compound; system; functional; remark; shortest bond length C-H [Å]; longest bond length C-H [Å]; height above the adsorbate-free surface's top heavy atom [Å]
(101) surface of α-cristobalite SiO2 with a single-silanol density of 4.9 nm⁻²; "C atom (in C8H23HfN4; bonded to 3 H and N; C-N 1.47 Å; one of 2 alike) of the adsorbed product of the step O-Hf(NEtMe)3* + Me2NNH2 → O-Hf(NEtMe)2(NHNMe2)* + HNEtMe (earlier: Hf(NEtMe)4 binds at O-H and loses NEtMe as HNEtMe), surface coverage 0.61 nm⁻²"; r2SCAN+rVV10; the product may have lower forms; 1.09; 1.10; 3.5